DFT results

dried amorphous SiO₂ surface with strained, exposed Si and a free OH density of 1.4 nm⁻², C atom (in C3H8N; bonded to 3 H and N) of reacted Zr(NEtMe)4 (split into C9H24N3Zr (on O and Si) and C3H8N (on Si)), coverage 0.69 per nm²; r²SCAN ΔSCF on r²SCAN+rVV10 geometries (remark: its lab check passed, but had no case like this; one small patch, and a learned potential made the glass; the surface is metastable, as it has a lower form; other products may be lower); C 1s BE (vs. E_vac of the adsorbate-free surface, one-point calibration to experiment): 290.37 eV